Calculated properties

Q: What does rev-vdW-DF2//r²SCAN+rVV10 give for the reaction AlMe3 → C3H8Al* + H* (by C-H scission; AlMe3 = trimethylaluminium) on W(110) (clean surface) (1.13 nm² of surface per supercell) (remark: r2SCAN+rVV10 missed its lab check on barriers; a lower path may exist)?
A: The activation energy from the adsorbed state is 0.43 eV and the transition-state energy relative to the separated reactants is -1.41 eV.

Q: What does B2GP-PLYP-D3(BJ)//ωB97X-D3(BJ) give for the gas-phase dissociative ionization e⁻ + GeMeCl → GeCl + CH3⁺ + 2 e⁻ (remark: not checked against measurements)?
A: The thermochemical onset at 0 K is 12.44 eV.

Q: What does scalar-relativistic PBE0 give for the isolated neutral N–Al diatomic system (CM-frame energies, classical scattering off the repulsive wall of the lowest electronic state found) (remark: not checked against measurements)?
A: The elastic momentum-transfer cross section Q$_m$ at 100 eV is 1.84 Å², the elastic momentum-transfer cross section Q$_m$ at 300 eV is 0.920 Å², the elastic momentum-transfer cross section Q$_m$ at 1000 eV is 0.391 Å² and the elastic momentum-transfer cross section Q$_m$ at 3000 eV is 0.145 Å².

Task: estimate the transition-state theory on r²SCAN+rVV10 result for the reaction MeSH → SMe* + H* (by S-H scission; MeSH = methanethiol) on Ru(0001) (clean surface) (1.01 nm² slab cell, gas phase at 10 Pa) (remark: this method missed its lab check on sticking probabilities).
Answer: k$_B$ T² d ln k/dT for the reaction from the adsorbed state at 250 °C 0.13 eV, log10 of the first-order pre-exponential factor for reaction of the adsorbed species in s⁻¹ at 250 °C 12.5, log10 of the rate constant from the adsorbed state in s⁻¹ at 250 °C 11.3, log10 of the reverse rate constant in s⁻¹ at 250 °C -3.1 and base-10 logarithm of the reactive sticking coefficient, 250 °C 0.0

Task: estimate the r²SCAN+rVV10//rev-vdW-DF2 result for CH$_2$CCH$_2$ on Si-terminated MnP-type RhSi(011), axes b < a < c (remark: the same calculation in rev-vdW-DF2 missed its lab check).
Answer: E$_{ad}$ (negative = bound) -2.06 eV and ΔE$_{form}$ (ref. CH$_4$(g) and H$_2$(g)) 3.14 eV

Task: estimate the HISS result for Zn at the Si position in alpha-quartz SiO$_2$ (overall spin moment 1 μB when the defect charge is +1, 0 μB when it is 0, metastable arrangement when it is +1) (remark: it has rearranged away from the named sites; the same atoms are lower as another defect; such values missed their lab check).
Answer: E$_{em}$^vert (e⁻ capture, initial q = +1) 5.61 eV and vertical hole photoionization energy of the defect in charge state +1 3.36 eV

Task: estimate the transition-state theory on optB88-vdW//r²SCAN+rVV10 result for the reaction [C4H10O3Si]H* + MoO2Cl2 → [C4H10O3Si]MoO2Cl* + HCl at a full inhibitor layer of butyltrihydroxysilane (bound by Si(nBu)(OH)3 + NH2* → SiC4H11O3* + NH3; 3.4 per nm²), less one molecule per cell, on amorphous Si3N4 with 4.3 NH2 and 4.3 NH per nm² (1.16 nm² cell, gas at 10 Pa) (remark: not checked against measurements; its edge-sharing tetrahedra may be unusually reactive; one patch of a glass that a learned potential made; the reference layer relaxed to a lower form; the slab has a lower form; with estimated vibrations).
Answer: log10 of the net turnover frequency in s⁻¹ at 250 °C, neglecting competing reactions 1.5, log10 of the net turnover frequency in s⁻¹ at 400 °C, neglecting competing reactions 1.0 and log10 of the net turnover frequency in s⁻¹ at 550 °C, neglecting competing reactions 0.6

Task: estimate the r²SCAN+rVV10 result for the reaction O-H* + Hf(NEtMe)4 → O-Hf(NEtMe)3* + HNEtMe (Hf(NEtMe)4 = tetrakis(ethylmethylamido)hafnium) at a full inhibitor layer of acetylacetone (enol) (bound by Hacac + OH* → C5H7O2* + H2O; 3.3 per nm²) on OH-terminated amorphous HfO$_2$ (6.7 OH nm⁻²) (1.19 nm² of surface per supercell) (remark: a surface atom is drawn up, over an unknown barrier; an unconfirmed saddle; one patch of a glass that a learned potential made).
Answer: reacting H-N distance at the transition state 1.37 Å, reacting Hf-O distance at the transition state 2.23 Å, reacting O-H distance at the transition state 1.16 Å and reacting Hf-N distance at the transition state 2.25 Å

Task: estimate the r²SCAN+rVV10 result for a single Ir adatom on suspended graphene containing a H-passivated divacancy, one H on each of its 4 edge atoms (relaxed adsorbed position, 74 atoms per periodic cell of the sheet).
Answer: work function on the side with the atom 4.63 eV

Task: estimate the LAK on r²SCAN geometries result for an In atom (bonded to 6 O; 3.02 Å from the defect) at interstitial H (charge -1; as H on metal; nearest metals Ga at 1.6 Å, Zn at 1.7 Å, Ga at 2.5 Å, Ga at 3.0 Å and In at 3.0 Å) in non-crystalline In–Ga–Zn oxide with [In]:[Ga]:[Zn] = 2:3:1 (remark: such values missed their lab check, which had only other elements; a learned potential made the glass; usually not the lowest form at this charge; includes a lasting rearrangement of the glass).
Answer: ¹¹⁵In quadrupolar coupling constant C_Q -151 MHz

Task: estimate the r²SCAN+rVV10//rev-vdW-DF2 result for the elementary step HCOOH* + * → HCO* + OH* on Cu(111) (remark: the same calculation in rev-vdW-DF2 missed its lab check).
Answer: energy barrier for the surface reaction from the adsorbed initial state 1.14 eV and saddle-point energy with respect to the gaseous reactant 0.52 eV

Q: What does HISS give for O-vacancy defect in an a-Ga-Zn-O film composition of Ga:Zn = 1:1 (atomic) (162-atom model no. 1) (remark: a learned potential made the glass; not checked against measurements; the highest saddle's energy is only estimated)?
A: The E$_m$ (long-range, from the deepest site), q = +2 is 2.07 eV.

Task: estimate the r2SCAN meta-GGA result for diffusion of interstitial B in zinc-blende Si$_{0.5}$Ge$_{0.5}$ (#216) (an ordered alloy, path: the lowest for long-range travel, charge +1) (remark: not checked against measurements).
Answer: diffusion barrier 0.68 eV

Task: estimate the a mean-field microkinetic model on RPBE//rev-vdW-DF2 (worse than guessing on published processes) result for thermal ALD of Ni2Si on Ni-terminated δ-Ni2Si(100) (axes b < a < c) from Ni(PF3)4, then SiH4, then H2 (doses: 10 Pa for 2 s then 100 Pa for 10 s then 100 Pa for 10 s, with 5 s purges) (remark: this model missed its lab check; growth from the precursor alone may be false; saturation is unsure, as dense layers rebuild the surface; no growth of Ni2Si; that may be false, as this functional puts deposition too far uphill).
Answer: net Ni GPC at 400 °C 0.00 atoms/nm² and net Si GPC at 400 °C 0.00 atoms/nm²

Task: estimate the RPBE ΔSCF on r²SCAN+rVV10 geometries result for a C atom (bonded to 3 H and C; one of 3 alike) of intact adsorbed tBuCOOH on bare Mo(110) slab (0.89 nm⁻² coverage) (remark: not checked against measurements).
Answer: core-level C 1s binding-energy shift (relative to C bonded to 3 H and C in gaseous tBuCOOH, after adding the adsorbate-free surface's work function) -1.38 eV

Task: estimate the r2SCAN meta-GGA result for a Si dangling bond (backed by two Si and one Ge, a centre of the Pb family) near the interface of Si$_{0.75}$Ge$_{0.25}$(001)/SiO$_2$ interface with Si$_{0.75}$Ge$_{0.25}$ pseudomorphically strained to Si (0.9 Å into the Si0.75Ge0.25 from interface 1, total charge +1, reaction: Si-H + H on an anion → bare Si + H2) (remark: one path at one site in one model; a lower spin state wasn't relaxed; the same calculation in HSE06 missed its lab check).
Answer: E$_{TS}$ − E$_{FS}$ 0.34 eV

Task: estimate the HSE06 hybrid DFT result for (Zn, Nb)-codoped w-GaN with Zn on 8.33% and Nb on 4.17% of cation sites (cell and ions relaxed to zero stress, one Ga$_{42}$Zn$_4$Nb$_2$N$_{48}$ SQS cell, single ferroelectric domain) (remark: the same calculation in r2SCAN+rVV10 missed its lab check).
Answer: piezoelectric strain constant d$_{33}$ 3.1 pm/V, piezoelectric strain constant d$_{31}$ -1.5 pm/V, piezoelectric strain constant d$_{15}$ -2.9 pm/V and d33,f (clamped film, along c) 2.25 pm/V

Q: What does PBEsol on r²SCAN+rVV10 geometries give for Ti-site co-substituted SrTiO$_3$ perovskite (1 Ga + 1 Ta, 8-f.u. cell) (lowest arrangement found, stress-free, space group R3, pseudocubic axes a ≤ b ≤ c) (remark: not checked against measurements)?
A: The mean Born effective charge Z*$_{aa}$ of Ga is 4.22 e, the average Z*$_{bb}$(Ga) is 4.22 e, the mean gallium Born dynamical charge along c is 4.22 e, the mean Born effective charge Z*$_{aa}$ of Ta is 7.95 e, the average Z*$_{bb}$(Ta) is 7.95 e and the mean tantalum Born dynamical charge along c is 7.95 e.

Q: What does rev-vdW-DF2 give for cyclic C(CF$_3$)CHC(CF$_3$)OSiO adsorbed on the Rh(111) surface?
A: The length of the longest O-Si bond within the adsorbed species is 1.75 Å.

Task: estimate the r2SCAN meta-GGA result for Cl at the O position adjacent to an O interstitial in monoclinic ZrO$_2$ (most stable configuration of each charge state) (remark: not checked against measurements).
Answer: relaxation volume ΔV$_{rel}$ of the -2 charge state, Fermi energy at the valence band edge 12.0 Å^3 and ΔV$_{rel}$ (q = -2, E$_F$ = E$_C$) 11.7 Å^3

Q: What does HSE06 on r²SCAN+rVV10 geometries give for wurtzite AlN with Ca replacing Al at the 180° domain wall on (11-20) (armchair IDB, q = -1, 1 defect per 107 Å² of wall, rigid planar wall motion) (remark: not checked against measurements)?
A: The energy barrier for moving the defect-free domain wall over the same wall area is 2.017 eV.

Task: estimate the PBEsol + transition-state theory with r²SCAN vibrations result for Al-Sc divacancy in Al$_3$Sc intermetallic (#221) (remark: the same calculation in r2SCAN missed its lab check on diffusion in compounds; a lower path may exist).
Answer: lg D of the migrating defect, D in cm² s⁻¹, 300 °C -17.7

Q: What does ωB97M-V//ωB97X-D3(BJ) give for gaseous V(SH) (name: (sulfanyl)vanadium) (remark: not a one-electron transition, so may not be a spectrum's first strong band)?
A: The ΔE$_{relax}$ (anion, neutral geometry → anion geometry) is -0.06 eV.

Q: What does PBE0-D3(BJ)//ωB97X-D3(BJ) (ωB97X-V for some structures) give for the reactant complex of the gas-phase protolysis Ni(acac)2 + CH3OH → Ni(CH3O)(acac) + Hacac (triplet; Hacac: acetylacetone (enol), acac: acetylacetonate) (remark: not checked against measurements; a ground state's spin is unsure)?
A: The enthalpy at 298 K with respect to the infinitely separated reactants is -52.7 kJ/mol.